Simulation summary

At the DFT (r2SCAN) level, Nb_Al in monoclinic ordered Ga0.125Al0.875N (space group No. 8) (ordered-alloy cell, site 4b, N coordination number 4, mean interatomic distance to these N atoms 1.89 Å) shows a dNN(Nb–N) at q = +1 of 1.98 angstrom, a niobium displacement from the lattice site in the +1 charge state of 0.14 angstrom, a dNN(Nb–N) at q = 0 of 2.06 angstrom, a niobium displacement from the lattice site in the 0 charge state of 0.26 angstrom, a dNN(Nb–N) at q = -1 of 2.07 angstrom and a niobium displacement from the lattice site in the -1 charge state of 0.19 angstrom.